Calculated properties

1. CuTi₂As₃ (P4̄m2): HSE softest optical mode frequency at q = 0 (negative if unstable) 84.82 1/cm
2. W₃V (Fm3̄m): SOGGA electronic DOS in a window of about ±0.4 eV centered on the Fermi energy 0.441 states/eV per atom
3. PtAg₃ (Pm3̄m), [111] axis strained uniaxially by +3%: HSE (remark: doubtful) average Fermi velocity 11.12 10⁵ m/s
4. rock-salt CaO (Fm-3m), +1.6% biaxial strain in the (111) plane: r²SCAN+D3(BJ)-ATM softest optical mode frequency at q = 0 (negative if unstable) 272.2 1/cm, average electronic part of the relative permittivity 3.519, n∞ (orientational average) 1.876, birefringence (ne − no) -0.011; vs experiment: unstrained CaO (Fm-3m): electronic permittivity = 3.4 (square of refractive index); unstrained CaO (lime, Fm-3m): refractive index = 1.84 (average index)
5. InLa₂ (Cmcm): PET-MAD-S 1.6 (machine-learned potential) (remark: doubtful: it relaxed to a cell whose proportions differ from the given one's by over 8%) V/N 32.0 Å³ per atom
6. Mn₂CoGe (F4̄3m), (001) in-plane biaxial strain of -3%: GGA-PBEsol (remark: doubtful: the cell isn't fully relaxed) softest optical mode frequency at q = 0 (negative if unstable) 184.9 1/cm
7. Pt₃Si (Pm3̄m): MACE-MPA-0 (machine-learned potential) V/N 14.8 Å³ per atom
8. Au₃VS₂Te₂ (Cmm2): mBEEF (remark: doubtful) average electron effective mass 1.76 m0
9. In₂MnMgF₆ (Fm3̄m): OFR2 (remark: doubtful: it includes the strain energy of another functional's geometry) E_f -2.39 eV atom⁻¹
10. NaZn₂AlO₄ (I4̄2m): HSE computed direct band gap 4.020 eV
11. Rh₄Sn₃Pb₅ (P4̄3m), [110] axis strained uniaxially by +1.2%: SevenNet-l3i5 (machine-learned potential) V/N 24.1 Å³ per atom
12. Hf3ZrC2N2 (P-6m2): SG4 V/N 11.9 Å³ per atom